Simulation summary

When CH3C(C)CC(CH)CH3(ads) → CH3C(C)CH(ads) + CH3CC(ads) on Ru(10-11) is calculated with harmonic transition-state theory on RPBE//rev-vdW-DF2, the log10 k_f(200 °C) in s⁻¹ is 4.3, the log10 k_f(300 °C) in s⁻¹ is 5.9, the log10 k_f(400 °C) in s⁻¹ is 7.0 and the log10 k_b (s⁻¹ per site, unit coverages) at 300 °C is -1.0. We ran harmonic transition-state theory on r2SCAN+rVV10//rev-vdW-DF2 on the reaction cyclo[C(CH2CH3)CH2CH2CHCH]* → EtCpH* + H* on Rh(111) (EtCpH: 1-ethylcyclopentadiene) (remark: the same calculation in rev-vdW-DF2 missed its lab check on barriers; the slab's lower magnetic state isn't used) and found that its log10 k_f(200 °C) in s⁻¹ is 9.8, its log10 k_f(300 °C) in s⁻¹ is 10.3, its log10 k_f(400 °C) in s⁻¹ is 10.7 and its log10 k_b (s⁻¹ per site, unit coverages) at 300 °C is 5.7. When the decomposition step of surface-bound cyclic C(CHC)CHCHCHCHCH to cyclic C(CC)CHCHCHCHCH plus adsorbed H on Mo(111) is calculated with harmonic transition-state theory on r2SCAN+rVV10//rev-vdW-DF2 (remark: the same calculation in rev-vdW-DF2 missed its lab check on barriers), the log10 k_f(200 °C) in s⁻¹ is 5.4, the log10 k_f(300 °C) in s⁻¹ is 6.9, the log10 k_f(400 °C) in s⁻¹ is 7.9 and the log10 k_b (s⁻¹ per site, unit coverages) at 300 °C is 3.4. We ran harmonic transition-state theory on RPBE//rev-vdW-DF2 on the reaction CHCHCHCCO* → CHCHCH* + CCO* on Cu(111) and found that its log10 k_f(200 °C) in s⁻¹ is 4.6, its log10 k_f(300 °C) in s⁻¹ is 6.1, its log10 k_f(400 °C) in s⁻¹ is 7.1 and its log10 k_b (s⁻¹ per site, unit coverages) at 300 °C is 7.2.